Simulation summary

Task: estimate the LDA result for ordered MgSe<sub>0.5</sub>Te<sub>0.5</sub> (R-3m, No. 166) (remark: doubtful: it includes the strain energy of another functional's geometry).
Answer: energy relative to the R3m structure -19.17 meV/atom